DFT results

At the r²SCAN level, HfZnAl2 (P4/mmm) shows an RMS Fermi velocity v$_{F}$,rms of 9.57 10⁵ m/s, a plasma frequency along the a axis of 5.72 eV, a b-axis plasma frequency of 5.72 eV and a c-axis plasma energy ħω_p of 6.13 eV.
At the r²SCAN level, MgAg$_{2}$Sb (I4/mmm, No. 139) shows an RMS Fermi velocity v$_{F}$,rms of 10.16 10⁵ m/s, a plasma frequency along the a axis of 4.98 eV, a b-axis plasma frequency of 4.98 eV and a c-axis plasma energy ħω_p of 7.06 eV.
According to r²SCAN, KBa$_{3}$Hf$_{2}$Nb$_{2}$O$_{12}$ (P$\bar{4}$m2, No. 115) has an RMS Fermi velocity v$_{F}$,rms of 4.07 10⁵ m/s, a plasma frequency along the a axis of 2.51 eV, a b-axis plasma frequency of 2.51 eV and a c-axis plasma energy ħω_p of 2.47 eV.
At the r²SCAN level, LiIn$_{2}$S$_{4}$ (Fd$\bar{3}$m, No. 227) shows an RMS Fermi velocity v$_{F}$,rms of 1.91 10⁵ m/s, a plasma frequency along the a axis of 1.52 eV, a b-axis plasma frequency of 1.52 eV and a c-axis plasma energy ħω_p of 1.52 eV.
According to r²SCAN, Ta2NbB2 (Cmmm) has an RMS Fermi velocity v$_{F}$,rms of 5.21 10⁵ m/s, a plasma frequency along the a axis of 5.59 eV, a b-axis plasma frequency of 3.72 eV and a c-axis plasma energy ħω_p of 4.73 eV.
At the r²SCAN level, PtZn$_{4}$ (Cm, No. 8) shows an RMS Fermi velocity v$_{F}$,rms of 8.11 10⁵ m/s, a plasma frequency along the a axis of 5.26 eV, a b-axis plasma frequency of 4.53 eV and a c-axis plasma energy ħω_p of 4.66 eV.
According to r²SCAN, Lu5CN4 (I4/mmm) has an RMS Fermi velocity v$_{F}$,rms of 4.26 10⁵ m/s, a plasma frequency along the a axis of 3.40 eV, a b-axis plasma frequency of 3.40 eV and a c-axis plasma energy ħω_p of 2.83 eV.
At the r²SCAN level, Au2SnSb (Pmn21) shows an RMS Fermi velocity v$_{F}$,rms of 6.91 10⁵ m/s, a plasma frequency along the a axis of 4.94 eV, a b-axis plasma frequency of 3.35 eV and a c-axis plasma energy ħω_p of 3.73 eV.
According to r²SCAN, Cs2BaIr (Cmcm) has an RMS Fermi velocity v$_{F}$,rms of 3.40 10⁵ m/s, a plasma frequency along the a axis of 2.19 eV, a b-axis plasma frequency of 1.29 eV and a c-axis plasma energy ħω_p of 1.68 eV.
According to r²SCAN, 1T-silicon ditelluride (P$\bar{3}$m1, No. 164) has an RMS Fermi velocity v$_{F}$,rms of 5.10 10⁵ m/s, a plasma frequency along the a axis of 4.08 eV, a b-axis plasma frequency of 4.08 eV and a c-axis plasma energy ħω_p of 2.09 eV.
According to r²SCAN, TiTaN$_{2}$ (P6$_{3}$/mmc, No. 194) has an RMS Fermi velocity v$_{F}$,rms of 3.83 10⁵ m/s, a plasma frequency along the a axis of 3.95 eV, a b-axis plasma frequency of 3.95 eV, a c-axis plasma energy ħω_p of 4.89 eV and a plasma frequency anisotropy ω$_{p}$,max/ω$_{p}$,min of 1.24.
At the r²SCAN level, Sc$_{3}$HfN$_{4}$ (Pm$\bar{3}$m, No. 221) shows an RMS Fermi velocity v$_{F}$,rms of 9.03 10⁵ m/s, a plasma frequency along the a axis of 5.07 eV, a b-axis plasma frequency of 5.07 eV and a c-axis plasma energy ħω_p of 5.07 eV.
According to r²SCAN, TiW3N4 (Pm-3m) has an RMS Fermi velocity v$_{F}$,rms of 6.75 10⁵ m/s, a plasma frequency along the a axis of 8.39 eV, a b-axis plasma frequency of 8.39 eV and a c-axis plasma energy ħω_p of 8.39 eV.
According to r²SCAN, HfTa$_{3}$C$_{4}$ (Pm$\bar{3}$m, No. 221) has an RMS Fermi velocity v$_{F}$,rms of 9.28 10⁵ m/s, a plasma frequency along the a axis of 7.35 eV, a b-axis plasma frequency of 7.35 eV and a c-axis plasma energy ħω_p of 7.35 eV.
At the r²SCAN level, hexagonal Sb$_{2}$Te (P$\bar{3}$m1, No. 164) shows an RMS Fermi velocity v$_{F}$,rms of 6.26 10⁵ m/s, a plasma frequency along the a axis of 1.57 eV, a b-axis plasma frequency of 1.57 eV and a c-axis plasma energy ħω_p of 0.89 eV.
At the r²SCAN level, Hf$_{2}$AuC (P6$_{3}$/mmc, No. 194) shows an RMS Fermi velocity v$_{F}$,rms of 3.65 10⁵ m/s, a plasma frequency along the a axis of 4.20 eV, a b-axis plasma frequency of 4.20 eV and a c-axis plasma energy ħω_p of 3.50 eV.